CHCHCHC* → CHCHCH* + C* on Si-terminated TiSi2(111) in the C54 structure
functional: rev-vdW-DF2
remark: not checked against measurements; the surface itself rearranges
energy of reaction with all species adsorbed separately: -0.16 eV

SiOCH, modeled as methylated amorphous SiO2 with 2.8 Si-CH3 and 1.4 OH per nm², reaction [C5H9N2]* + RuO4 → [C5H9N2]O2RuO2* at a full inhibitor layer of 1,3-dimethylimidazol-2-ylidene (bound by IMe + H* → C5H9N2*; 0.7 per nm²), lateral cell area: 1.45 nm²
functional: rev-vdW-DF2//r²SCAN+rVV10
remark: not checked against measurements; a product has no bond to the surface, and might desorb; one patch of a glass that a learned potential made; the slab may have a lower form
final-state energy with products adsorbed, relative to reactants at infinite separation: -0.78 eV